DFT results

clean (111) surface of copper in comparison with amorphous SiO2 bearing 4.1 OH per square nanometer, initial uptake of AlCl3 after the inhibitor (dimethylamino)trimethylsilane (100 Pa; a full layer wherever it stays), gas-phase precursor at a pressure of 10 Pa by transition-state theory on r²SCAN+rVV10 (no better than guessing on published processes) (remark: this method missed its lab check on sticking probabilities; first steps on ideal surfaces, not a film's selectivity; one patch of a glass that a learned potential made; the limits are for a further step that takes 1 s or no time; the reference surface relaxed to a lower form; the slab has a lower form; this approach missed its lab check on selectivity; uptake on Cu(111) may be too high; uptake on SiO2 may be too high) -> lower limit of log10 r_uptake(Cu(111)) − log10 r_uptake(SiO2) at 250 °C 6.6, upper limit of log10(R_Cu(111)/R_SiO2) for uptake at 250 °C 8.2